Relaxed structures from a DFT study of B on N's site next to N on B's site in BN (P63/mmc); at the measured lattice

They can include metastable forms, forms that only their symmetry keeps from distorting, and reference structures, such as a clean host or a free molecule. Many lattices were held, and may come from another functional. Learned potentials proposed many of the starting structures, and made any amorphous part.

A supercell with the defect (84 B and 84 N atoms, charge +1, net moment 1 μB), relaxed in HSE06:
168
Lattice="-8.764 6.5056 -6.661 -8.764 6.5056 6.661 8.764 6.5056 -6.661" pbc="T T T"
B -0.404 12.556 -11.633
N -2.504 10.125 -8.351
B -6.26 9.402 -8.331
B -3.757 9.401 -8.336
B -1.251 9.401 -8.338
B 1.253 9.402 -8.338
B 3.757 9.403 -8.333
N -5.007 10.125 -8.339
N 0 10.126 -8.346
N 2.504 10.125 -8.338
B -5.008 11.571 -8.332
B -2.504 11.572 -8.333
B 0.001 11.572 -8.332
N -6.259 12.294 -8.33
N -3.755 12.294 -8.338
N -1.252 12.294 -8.338
B -6.259 13.74 -8.324
B -3.755 13.741 -8.325
B -1.251 13.742 -8.326
N -5.007 14.462 -8.323
N -2.503 14.462 -8.328
B -5.007 15.909 -8.318
N -6.26 16.631 -8.313
N 1.277 5.043 -4.996
N 3.824 4.993 -5
N -3.772 5.133 -4.994
N -1.248 5.088 -4.996
N -6.315 5.202 -4.986
B 2.549 5.736 -4.997
B 5.097 5.696 -4.997
B -2.496 5.83 -4.996
B 0.021 5.783 -4.996
B -5.011 5.88 -4.991
B -7.483 6.054 -4.976
N 5.139 7.132 -4.991
N 0.038 7.225 -4.997
N 2.568 7.175 -4.995
N -9.798 7.312 -4.976
N -4.94 7.325 -4.994
N -2.464 7.274 -4.998
N -7.358 7.459 -4.979
B 1.299 7.918 -4.996
B 3.834 7.87 -4.993
B 6.39 7.902 -4.986
B -3.693 8.029 -4.998
B -1.209 7.974 -4.998
B -8.613 8.144 -4.981
B -6.124 8.122 -4.99
N 3.798 9.31 -4.992
N -1.224 9.421 -4.998
N 1.278 9.36 -4.995
N -8.683 9.531 -4.992
N -6.174 9.543 -4.997
N -3.711 9.479 -4.999
B -9.981 10.136 -4.992
B 0.027 10.117 -4.996
B 2.53 10.052 -4.993
B -7.432 10.237 -4.995
B -4.941 10.248 -4.999
B -2.466 10.18 -4.998
N -10.013 11.557 -4.996
N -2.5 11.629 -4.997
N -0.003 11.564 -4.995
N -7.478 11.656 -4.997
N -4.991 11.688 -4.999
B -8.758 12.294 -4.998
B -1.249 12.323 -4.995
B -6.254 12.408 -4.998
B -3.746 12.388 -4.998
N -8.792 13.722 -5.004
N -3.792 13.834 -4.996
N -1.279 13.771 -4.994
N -6.313 13.859 -4.999
B -10.096 14.28 -5.02
B -2.53 14.522 -4.995
B -7.596 14.55 -5.002
B -5.057 14.57 -4.996
N -10.171 15.67 -5.041
N -7.696 16.048 -4.998
N -5.105 16.02 -4.994
B -9.082 16.54 -5.011
B -6.379 16.761 -4.992
N -9.87 17.869 -4.99
B -2.503 2.898 -1.667
B 0 2.898 -1.666
N -3.756 3.619 -1.669
N -1.252 3.62 -1.665
N 1.253 3.62 -1.668
B -6.259 5.066 -1.672
B -3.756 5.065 -1.671
B -1.252 5.065 -1.67
B 1.252 5.065 -1.669
N -7.512 5.789 -1.671
N -5.008 5.788 -1.67
N -2.504 5.788 -1.67
N 0.001 5.788 -1.667
B -7.511 7.235 -1.663
B -5.008 7.234 -1.666
B -2.504 7.233 -1.669
B 0.001 7.233 -1.666
N -8.763 7.957 -1.666
N -6.259 7.957 -1.66
N -3.756 7.957 -1.662
N -1.252 7.956 -1.664
N 1.253 7.957 -1.659
B -11.268 9.404 -1.66
B -8.764 9.404 -1.661
B -6.26 9.402 -1.66
B -3.757 9.401 -1.661
B -1.251 9.401 -1.66
B 1.253 9.402 -1.656
N -12.52 10.125 -1.658
N -10.016 10.125 -1.663
N -7.511 10.125 -1.662
N -5.007 10.125 -1.656
B -15.023 11.571 -1.655
B -12.52 11.571 -1.659
B -10.016 11.571 -1.663
B -7.512 11.571 -1.664
B -5.008 11.571 -1.662
B -2.504 11.572 -1.661
B 0.001 11.572 -1.659
N -13.772 12.294 -1.659
N -11.268 12.294 -1.664
N -8.763 12.294 -1.667
N -6.259 12.294 -1.663
N -3.755 12.294 -1.655
N -1.252 12.294 -1.652
B -13.772 13.739 -1.665
B -11.268 13.739 -1.668
B -8.763 13.739 -1.67
B -6.259 13.74 -1.669
B -3.755 13.741 -1.665
B -1.251 13.742 -1.661
N -15.023 14.463 -1.667
N -12.52 14.462 -1.673
N -10.016 14.462 -1.675
N -7.511 14.463 -1.674
N -5.007 14.462 -1.667
N -2.503 14.462 -1.66
N -2.504 10.125 -1.647
N -0.001 10.126 -1.648
N -3.877 9.235 1.646
B -2.643 9.829 1.633
N -2.441 2.839 1.671
B -3.725 3.528 1.669
N -6.274 4.989 1.668
N -3.772 4.962 1.667
B -5.033 5.685 1.667
B -2.539 5.685 1.663
B -7.518 5.752 1.667
N -5.073 7.124 1.663
N -2.583 7.1 1.653
N -7.545 7.202 1.667
B -3.838 7.8 1.653
B -6.3 7.898 1.665
B -8.788 7.959 1.667
N -8.794 9.406 1.667
N -6.302 9.353 1.664
N -11.313 9.46 1.667
B -5.06 10.047 1.658
B -7.538 10.104 1.666
B -12.574 10.198 1.667
B -10.042 10.151 1.666
N -2.442 11.262 1.655
N -7.512 5.789 5.007
B -7.511 7.235 4.999
N -8.763 7.957 5.002
